Calculated properties

crystal & symmetry & system & functional & remark & result \\
\hline
SrCaBi2B2S8 & Cm & - & LDA & doubtful: it includes the strain energy of another functional's geometry & enthalpy of mixing ΔH_mix from the C2/m end members SrBiBS4 and CaBiBS4 9.943 meV/atom \\
PbZn3SeTe3 & Pmm2 & - & EV93 & - & harmonic average of the effective mass of holes over crystal directions 0.659 m_e \\
HfNi2P2 & P-3m1 & on the lattice of TaNi2P2 & mBEEF & - & electronic DOS in a window of about ±0.2 eV centered on the Fermi energy 0.668 states/eV per atom \\
CsCl3 & R-3m & - & r²SCAN+D3(BJ)-ATM & - & static relative permittivity 8.1 \\
YVB4 & P6/mmm & - & MS-B86bl & - & electronic DOS in a window of about ±0.2 eV centered on the Fermi energy 0.208 states/eV per atom \\
Ca2Au4ZnGaIn2 & C222 & - & HISS & - & calculated energy gap 0.00 eV \\
RbTaF6 & Fm-3m & +2% uniaxial strain along [111] & PBEsol & - & static relative permittivity 3.6 \\
Sr4SbCl5 & Immm & - & rMS-RPBEl & - & atomic volume 35.1 A^3/atom \\
Cd2SnPbGe2P2As2 & P1 & +1.6% biaxial strain in the (100) plane & PBEsol & - & electronic DOS in a window of about ±0.2 eV centered on the Fermi energy 0.146 states/eV per atom; energy difference ΔE with respect to the unstrained lattice 3.176 meV/atom; mean in-plane stress σ∥ (positive = tensile) 1.275 GPa \\
GeTe2 & P-3m1 & - & SevenNet-l3i5 (machine-learned potential) & - & atomic volume 27.9 A^3/atom \\
Co2GaAl & Fm-3m & - & r2SCAN & - & electron-phonon coupling strength λ 0.075; electronic mean free path ℓ at 300 K 52.75 nm \\
Cd8S6SeTe & R3m & - & PBEsol & - & elastic constant C44 13.78 GPa; ν (Hill average) 0.369; longitudinal sound velocity vl (polycrystalline) 3.892 km/s; speed of sound (shear waves, polycrystal) 1.772 km/s; Debye temperature from elastic constants 200.3 K \\
Ga3AlN3As & Pm & -2.4% biaxial strain in the (001) plane & HSE06 & - & energy difference ΔE with respect to the unstrained lattice 14.64 meV/atom; mean in-plane stress σ∥ (positive = tensile) -7.302 GPa \\
ZrSnO4 & P-421m & 2 + 2 superlattice & DD-r²SCANH & - & calculated energy gap 5.46 eV \\
HfZr3Cu2 & P4mm & - & vdW-DF-cx & - & electronic DOS in a window of about ±0.2 eV centered on the Fermi energy 0.598 states/eV per atom \\
SrPbSe2 & P4/mmm & - & vdW-DF-C09 & - & average electron effective mass 0.14 m_e \\
AgCd2AlS4 & I-42m & - & HSE06 & - & calculated energy gap 2.48 eV \\
ZrPd6Sb & P4/mmm & - & TASK & - & calculated energy gap 0.00 eV \\
Be2SnGeAs4 & I-4 & - & WC & - & atomic volume 20.9 A^3/atom \\
HfTi2Au & P4/mmm & - & HISS & - & lowest zone-centre optic mode frequency (negative when imaginary) 64.40 1/cm \\
Al2AsSb & I-42d & -1.2% biaxial strain in the (001) plane & DD-r²SCANH & - & calculated Eg^dir 2.032 eV \\
ScPt2Ga & I4/mmm & - & HSE12s & - & calculated energy gap 0.00 eV \\
RePt3 & I4/mmm & - & PBEsol & - & electronic DOS in a window of about ±0.2 eV centered on the Fermi energy 0.653 states/eV per atom; Fermi-surface average of vF 5.215 10⁵ m/s; GH 156.2 GPa; VRH Young's modulus 404.6 GPa; elastic constant C11 478.5 GPa; elastic constant C12 259.1 GPa \\
ZrTi2Pd & P4/mmm & - & EAM (force field) & doubtful: it relaxed to a cell whose proportions differ from the given one's by over 8% & lowest zone-centre optic mode frequency (negative when imaginary) 129.7 1/cm \\